Task: estimate the r2SCAN+rVV10 result for orthorhombic perovskite BaZrS₃.
Answer: density 4.34 g/cm³, energy above competing phases -32 meV/atom and cohesive energy 5.65 eV/atom

Q: What does DFT (PBE) give for Y₃Sn (Pm3̄m, No. 221)?
A: The density is 5.67 g/cm³, the cohesive energy is 4.35 eV/atom and the states at Fermi level is 1.50 per eV per atom.

Task: estimate the DFT (r2SCAN) result for Zr₃Nb₂Ga₃B (P6₃/mcm, No. 193).
Answer: density 7.32 g/cm³, energy above competing phases 55 meV/atom, cohesive energy 5.59 eV/atom and states at Fermi level 0.74 per eV per atom

Task: estimate the DFT (PBE) result for TiMo₂ (I4/mmm, No. 139).
Answer: density 8.37 g/cm³, energy above competing phases -30 meV/atom, cohesive energy 6.12 eV/atom and states at Fermi level 0.74 per eV per atom

Q: What does r2SCAN+rVV10 give for HfTa (Cmme, No. 67)?
A: The density is 15.10 g/cm³, the energy above competing phases is 149 meV/atom, the cohesive energy is 7.37 eV/atom and the states at Fermi level is 1.47 per eV per atom.

Task: estimate the r2SCAN+rVV10 result for alpha-CaH₂.
Answer: density 2.00 g/cm³ and cohesive energy 2.99 eV/atom
Experiment gives CaH2 (Pnma) a density of 1.9 g/cm³ (orthorhombic, calculated from unit cell) and a cohesive energy of 2.75 eV per atom.

Task: estimate the DFT (r2SCAN) result for CsPbTeF7 (Pmn21).
Answer: density 5.15 g/cm³, energy above competing phases 75 meV/atom and cohesive energy 3.70 eV/atom

Q: What does DFT (r2SCAN) give for CaLaNi4 (F-43m)?
A: The density is 7.34 g/cm³, the energy above competing phases is 10 meV/atom, the cohesive energy is 4.31 eV/atom and the states at Fermi level is 0.95 per eV per atom.